Computed values

| Compound | Case | Functional | Remark | Result |
|---|---|---|---|---|
| argutite (GeO₂) | Cu on the Ge site (Cu_{Ge}), total magnetic moment 2 μB for q = -1 and 1 μB for q = -2 | DD-r²SCAN | - | mass-weighted displacement ΔQ between charge states -1 and -2 1.13 amu^½ Å; largest atomic displacement between the -1 and -2 charge states 0.09 angstrom |
| 2H-MoS2 (P63/mmc) with Cl on 1% of the S sites (3.7×10²⁰ cm⁻³) | bulk layered crystal, periodic array of neutral dopants, at the undoped r2SCAN+rVV10 lattice, site symmetry m, no spin-orbit coupling | TASK on r²SCAN+rVV10 geometries | not checked against measurements; another form is close in energy, and other methods may prefer it | energy of the conduction valley at K relative to the valley between Γ and K (undoped host) -0.072 eV |